Computed values

ZnMg3O4 (space group P-43m, cubic), at 16 GPa / r2SCAN / κl,avg (300 K): 40.35 W/mK / directionally averaged lattice thermal conductivity at 300 K without isotope scattering: 43.72 W/mK
Zn3Rh6Nb2Hf (space group Immm, orthorhombic) / HSE06 / calculated electronic band gap: 0.00 eV
Cu2MgBaP2 (space group P-3m1, trigonal) / HSE06 / B0: 75 GPa
α-SnSe (space group Pnma), +6.75% shear strain between [010] and [100] / optB88-vdW (remark: without LO-TO splitting) / ω_max(Γ): 176 1/cm
A15 SnV3, uniaxial strain ∥ [110]: -1% / r2SCAN / frequency of the lowest Γ-point optical mode (negative values denote imaginary frequencies): 90.94 1/cm
MoZrC2 (space group R3m, rhombohedral) / CHGNet 0.3.0 (machine-learned potential) / V/N: 14.6 A^3/atom
Rb2KInI4 (space group P2/m) / PBEsol / Debye temperature ΘD from the average sound velocity: 113.9 K
Zr3HfGe4 (space group Cm, monoclinic) / r2SCAN / V/N: 18.6 A^3/atom
In2Al3As3Bi2 (space group R3m, rhombohedral), keeping the In2Al3As3Sb2 lattice / HSE06 / calculated electronic band gap: 0.00 eV
MoNiGe2 (space group P4mm) / LDA / DOS within ~0.2 eV of EF: 0.628 states/eV per atom / average vF: 3.760 10⁵ m/s
BeZn4SeTe4 (space group Imm2) / PBEsol / ε(0): 10.8
Zn4N2BrI (space group R-3m) / r2SCAN / theoretical density: 6.605 g/cm3 / mean nearest-neighbour distance: 2.364 Å / unit-cell edge length a: 3.410 Å / c lattice constant: 37.17 Å / average nearest-neighbor distance at the 3-coordinate Zn site: 2.177 Å